First-principles data

According to DFT-PBEsol, substitutional Ti on the vanadium site (Ti_V) (site 2 of 2) in hexagonal Laves phase V2Zr (site fraction 1/24) has a substitution energy of 0.29 eV. At the PBEsol+D3(BJ) level, Sb substituting for Se (next to 4 La and 1 Se) in LaSe2 (C2/m) (1 in 16) (remark: doubtful: it includes the strain energy of another functional's geometry) shows a substitution energy of 2.27 eV. At the DFT-r2SCAN level, substitutional B on the Si site (B_Si) (site 1 of 7) in SnSi13 (Imm2, orthorhombic) (site fraction 1/26) shows a substitution energy of 0.95 eV. At the SevenNet-l3i5 (machine-learned potential) level, substitutional Pd on the Ta site (Pd_Ta) (site 1 of 2) in Ta4SrO11 (P6322, hexagonal) (site fraction 1/8) shows a substitution energy of 10.59 eV. At the SevenNet-l3i5 (machine-learned potential) level, substitutional Si on the As site (Si_As) in TaCaAs2 (R-3m, rhombohedral) (site fraction 1/14) shows a substitution energy of 0.89 eV. At the DFT-HSE06 level, substitutional C on the N site (C_N) (next to 3 Hf and 3 Nb) in NbHfN2 (P-6m2, hexagonal) (site fraction 1/24) shows a substitution energy of 1.21 eV. According to HSE06+D3(BJ), substitutional P on the S site (P_S) (site 4 of 4) in V2WTaS8 (P-6m2, hexagonal) (site fraction 1/24) (remark: doubtful: the run may have ended in a false, metastable or unconverged electronic or spin state) has a substitution energy of 2.23 eV. At the DFT-PBEsol level, substitutional Ag on the Cu site (Ag_Cu) (next to 8 Al and 2 Ru) in Al8Cu2IrRu (P422, tetragonal) (site fraction 1/8) shows a substitution energy of 0.87 eV. According to DFT (LDA), substitutional W on the Sc site (W_Sc) in Zn5Hf4Sc (P4/mmm, tetragonal) (site fraction 1/4) (remark: doubtful: it includes the strain energy of another functional's geometry) has a substitution energy of 1.79 eV. At the MACE-MPA-0 (machine-learned potential) level, substitutional Se on the O site (Se_O) in Hf2O (Pnnm, orthorhombic) (site fraction 1/8) shows a substitution energy of 5.03 eV. According to DFT-PBEsol, substitutional C on the O site (C_O) (5-fold site) in orthorhombic yttrium monoaluminate (site fraction 1/24) has a substitution energy of 9.42 eV. According to r2SCAN+rVV10, substitutional Mn on the Co site (Mn_Co) in TaCoSr2O6 (Fm-3m, cubic) (site fraction 1/4) (remark: doubtful) has a substitution energy of -0.67 eV. According to DFT-r2SCAN, P substituting for O (site 2 of 5) in Li4MoO5 (P-1) (1 in 20) has a substitution energy of 7.05 eV. At the PET-OMat-S (machine-learned potential) level, substitutional Zn on the Cu site (Zn_Cu) in NbCuK2S4 (Fddd, orthorhombic) (site fraction 1/4) shows a substitution energy of 0.17 eV. According to SevenNet-l3i5 (machine-learned potential), substitutional N on the O site (N_O) in Pb3Zr5O (P63/mcm, hexagonal) (site fraction 1/4) has a substitution energy of 1.51 eV. According to r2SCAN+rVV10, substitutional Pt on the In site (Pt_In) in zinc-blende indium mononitride (site fraction 1/27) has a substitution energy of 4.28 eV. According to DFT-r2SCAN, substitutional Ge on the Sb site (Ge_Sb) in InCu4Sb (F-43m, cubic) (site fraction 1/4) (remark: doubtful) has a substitution energy of -0.03 eV. According to mBEEF, substitutional S on the N site (S_N) (site 2 of 2) in orthorhombic zinc silicon nitride (site fraction 1/16) (remark: doubtful: it includes the strain energy of another functional's geometry) has a substitution energy of 4.07 eV. According to DFT-r2SCAN, substitutional Se on the O site (Se_O) in strontium metasilicate (Pm-3m, cubic) (site fraction 1/24) has a substitution energy of 7.15 eV. At the DFT-PBEsol level, substitutional La on the U site (La_U) in InCo2U2 (P4/mbm, tetragonal) (site fraction 1/12) shows a substitution energy of -0.42 eV. According to DFT-PBEsol, substitutional I on the Se site (I_Se) (site 3 of 3) in Zn2CdSe3 (Cc, monoclinic) (site fraction 1/18) (remark: doubtful) has a substitution energy of 1.44 eV. At the DFT-PBEsol level, substitutional Si on the Ge site (Si_Ge) in SnLi2GeS4 (Cm, monoclinic) (site fraction 1/4) shows a substitution energy of -1.02 eV. At the AM05 level, substitutional Hf on the Ti site (Hf_Ti) (next to 4 Co, 4 Mo and 6 Ti) in Co3MoTi4 (P4/mmm, tetragonal) (site fraction 1/16) (remark: doubtful: it includes the strain energy of another functional's geometry) shows a substitution energy of 0.32 eV. According to r2SCAN+D3(BJ), substitutional P on the Se site (P_Se) (3-fold site) in Sb3Se4 (R-3m, rhombohedral) (site fraction 1/16) (remark: doubtful) has a substitution energy of 0.24 eV.